We ran non-spin-polarized r²SCAN+rVV10//rev-vdW-DF2 in VASP on the reaction SiH2F* → SiH2* + F* on tetragonal WSi2(112) (remark: the same calculation in rev-vdW-DF2 missed its lab check; these minima needn't be the lowest) and found that its forward activation energy from the local minimum immediately preceding the transition state is 0.048 eV and its barrier of the reverse reaction from the nearest minimum on the product side of the transition state is 1.139 eV.
When SiFI3 dissociation into SiFI2 and I on NiSi2(111) is calculated with non-spin-polarized r²SCAN+rVV10//rev-vdW-DF2 (remark: the same calculation in rev-vdW-DF2 missed its lab check; these minima needn't be the lowest), the forward activation energy from the local minimum immediately preceding the transition state is 0.300 eV and the barrier of the reverse reaction from the nearest minimum on the product side of the transition state is 1.549 eV.
We ran non-spin-polarized r²SCAN+rVV10//rev-vdW-DF2 on the reaction NH3* → NH2* + H* on W(110) (remark: the same calculation in rev-vdW-DF2 missed its lab check; these minima needn't be the lowest) and found that its forward activation energy from the local minimum immediately preceding the transition state is 0.853 eV and its barrier of the reverse reaction from the nearest minimum on the product side of the transition state is 1.833 eV.
We ran non-spin-polarized r²SCAN+rVV10//rev-vdW-DF2 on the reaction CN* → C* + N* on CoSi(100) (remark: the same calculation in rev-vdW-DF2 missed its lab check; these minima needn't be the lowest) and found that its forward activation energy from the local minimum immediately preceding the transition state is 2.108 eV and its barrier of the reverse reaction from the nearest minimum on the product side of the transition state is 0.581 eV.
We ran non-spin-polarized r²SCAN+rVV10//rev-vdW-DF2 on the CHNH* fragmentation step giving CH* + NH* on an Rh(111) slab (remark: the same calculation in rev-vdW-DF2 missed its lab check; these minima needn't be the lowest) and found that its forward activation energy from the local minimum immediately preceding the transition state is 0.983 eV and its barrier of the reverse reaction from the nearest minimum on the product side of the transition state is 0.410 eV.
When the reaction AlH2I* → AlH2* + I* on RhAl(110) is calculated with non-spin-polarized r²SCAN+rVV10//rev-vdW-DF2 in VASP (remark: the same calculation in rev-vdW-DF2 missed its lab check; these minima needn't be the lowest), the forward activation energy from the local minimum immediately preceding the transition state is 0.174 eV and the barrier of the reverse reaction from the nearest minimum on the product side of the transition state is 0.965 eV.
When the reaction HCl* → Cl* + H* on MnP-type RhSi(011) is calculated with non-spin-polarized r²SCAN+rVV10//rev-vdW-DF2 in VASP (remark: the same calculation in rev-vdW-DF2 missed its lab check; these minima needn't be the lowest), the forward activation energy from the local minimum immediately preceding the transition state is 0.115 eV and the barrier of the reverse reaction from the nearest minimum on the product side of the transition state is 1.557 eV.
When HCO dissociation into CO and H on CoAl(110) is calculated with non-spin-polarized r²SCAN+rVV10//rev-vdW-DF2 (remark: the same calculation in rev-vdW-DF2 missed its lab check; these minima needn't be the lowest), the forward activation energy from the local minimum immediately preceding the transition state is 0.781 eV and the barrier of the reverse reaction from the nearest minimum on the product side of the transition state is 1.647 eV.
When CH2CHO(ads) → CH2CO(ads) + H(ads) on the Ru(0001) surface is calculated with non-spin-polarized r²SCAN+rVV10//rev-vdW-DF2 in VASP (remark: the same calculation in rev-vdW-DF2 missed its lab check; these minima needn't be the lowest), the forward activation energy from the local minimum immediately preceding the transition state is 0.160 eV and the barrier of the reverse reaction from the nearest minimum on the product side of the transition state is 0.560 eV.
When MoBr2 dissociation into MoBr and Br on Mo3Si(110) is calculated with non-spin-polarized r²SCAN+rVV10//rev-vdW-DF2 (remark: the same calculation in rev-vdW-DF2 missed its lab check; these minima needn't be the lowest), the forward activation energy from the local minimum immediately preceding the transition state is 0.449 eV and the barrier of the reverse reaction from the nearest minimum on the product side of the transition state is 0.109 eV.
We ran non-spin-polarized r²SCAN+rVV10//rev-vdW-DF2 on CH3CHCHCH2(ads) → CH2CHCHCH2(ads) + H(ads) on the Ir(111) surface (remark: the same calculation in rev-vdW-DF2 missed its lab check; these minima needn't be the lowest) and found that its forward activation energy from the local minimum immediately preceding the transition state is 0.345 eV and its barrier of the reverse reaction from the nearest minimum on the product side of the transition state is 0.591 eV.
We ran non-spin-polarized r²SCAN+rVV10//rev-vdW-DF2 in VASP on Al(CH3)2ClF dissociation into Al(CH3)2F and Cl on Al3Ti(110) (remark: the same calculation in rev-vdW-DF2 missed its lab check; these minima needn't be the lowest) and found that its forward activation energy from the local minimum immediately preceding the transition state is 0.145 eV and its barrier of the reverse reaction from the nearest minimum on the product side of the transition state is 0.210 eV.
We ran non-spin-polarized r²SCAN+rVV10//rev-vdW-DF2 on SiCl2N(CH3)2 dissociation into SiClN(CH3)2 and Cl on PtSi(011) (remark: the same calculation in rev-vdW-DF2 missed its lab check; these minima needn't be the lowest) and found that its forward activation energy from the local minimum immediately preceding the transition state is 0.549 eV and its barrier of the reverse reaction from the nearest minimum on the product side of the transition state is 0.847 eV.
When the Al(CH3)2_ad → Al(CH3)_ad + CH3_ad step on the NiAl(110) slab is calculated with non-spin-polarized r²SCAN+rVV10//rev-vdW-DF2 (remark: the same calculation in rev-vdW-DF2 missed its lab check; these minima needn't be the lowest), the forward activation energy from the local minimum immediately preceding the transition state is 0.358 eV and the barrier of the reverse reaction from the nearest minimum on the product side of the transition state is 0.096 eV.
We ran non-spin-polarized r²SCAN+rVV10//rev-vdW-DF2 in VASP on the surface reaction CH2C(O)O(ads) + O(ads) → CHC(O)O(ads) + OH(ads) on Mo(321) (remark: the same calculation in rev-vdW-DF2 missed its lab check; these minima needn't be the lowest) and found that its forward activation energy from the local minimum immediately preceding the transition state is 1.226 eV and its barrier of the reverse reaction from the nearest minimum on the product side of the transition state is 0.560 eV.
When AlBr2I dissociation into AlBr2 and I on Al3Ta(110) is calculated with non-spin-polarized r²SCAN+rVV10//rev-vdW-DF2 in VASP (remark: the same calculation in rev-vdW-DF2 missed its lab check; these minima needn't be the lowest), the forward activation energy from the local minimum immediately preceding the transition state is 0.346 eV and the barrier of the reverse reaction from the nearest minimum on the product side of the transition state is 0.155 eV.
When the reaction Al(CH3)* + H* → Al* + CH4* on IrAl(110) is calculated with non-spin-polarized r²SCAN+rVV10//rev-vdW-DF2 in VASP (remark: the same calculation in rev-vdW-DF2 missed its lab check; these minima needn't be the lowest), the forward activation energy from the local minimum immediately preceding the transition state is 1.975 eV and the barrier of the reverse reaction from the nearest minimum on the product side of the transition state is 0.864 eV.
When the reaction Al(CH3CH(CH2)CH3)Cl* → Al(CH3CH(CH2)CH3)* + Cl* on Al3Sc(111) is calculated with non-spin-polarized r²SCAN+rVV10//rev-vdW-DF2 (remark: the same calculation in rev-vdW-DF2 missed its lab check; these minima needn't be the lowest), the forward activation energy from the local minimum immediately preceding the transition state is 0.172 eV and the barrier of the reverse reaction from the nearest minimum on the product side of the transition state is 0.027 eV.
We ran non-spin-polarized r²SCAN+rVV10//rev-vdW-DF2 on the reaction CH3C* → CH3* + C* on IrSi(011) (remark: the same calculation in rev-vdW-DF2 missed its lab check; these minima needn't be the lowest) and found that its forward activation energy from the local minimum immediately preceding the transition state is 1.693 eV and its barrier of the reverse reaction from the nearest minimum on the product side of the transition state is 1.161 eV.
We ran non-spin-polarized r²SCAN+rVV10//rev-vdW-DF2 on the reaction C2H5* → CH3* + CH2* on NbSi2(10-12) (remark: the same calculation in rev-vdW-DF2 missed its lab check; these minima needn't be the lowest) and found that its forward activation energy from the local minimum immediately preceding the transition state is 1.887 eV and its barrier of the reverse reaction from the nearest minimum on the product side of the transition state is 0.663 eV.
We ran non-spin-polarized r²SCAN+rVV10//rev-vdW-DF2 on the reaction MoCl4* + Si* → MoCl3* + SiCl* on tetragonal MoSi2(112) (remark: the same calculation in rev-vdW-DF2 missed its lab check; these minima needn't be the lowest) and found that its forward activation energy from the local minimum immediately preceding the transition state is 0.787 eV and its barrier of the reverse reaction from the nearest minimum on the product side of the transition state is 0.544 eV.
When the reaction C2H5* → CH3* + CH2* on TiN(100) is calculated with non-spin-polarized r²SCAN+rVV10//rev-vdW-DF2 (remark: the same calculation in rev-vdW-DF2 missed its lab check; these minima needn't be the lowest), the forward activation energy from the local minimum immediately preceding the transition state is 1.483 eV and the barrier of the reverse reaction from the nearest minimum on the product side of the transition state is 0.792 eV.
We ran non-spin-polarized r²SCAN+rVV10//rev-vdW-DF2 in VASP on the reaction Mo(NH3)F* → MoF* + NH3* on β-Mo2N(001) (remark: the same calculation in rev-vdW-DF2 missed its lab check; these minima needn't be the lowest) and found that its forward activation energy from the local minimum immediately preceding the transition state is 0.089 eV and its barrier of the reverse reaction from the nearest minimum on the product side of the transition state is 0.423 eV.
We ran non-spin-polarized r²SCAN+rVV10//rev-vdW-DF2 in VASP on the reaction cyclo[CH2CH2CH2CHCHCH]* → chd* + H* on RuAl(100) (chd: 1,3-cyclohexadiene) (remark: the same calculation in rev-vdW-DF2 missed its lab check; these minima needn't be the lowest) and found that its forward activation energy from the local minimum immediately preceding the transition state is 1.065 eV and its barrier of the reverse reaction from the nearest minimum on the product side of the transition state is 1.134 eV.